DFT results

PBEsol gives Ti₅Al₂C₃ MAX phase a bulk resistivity at room temperature of 15.1 micro-ohm cm.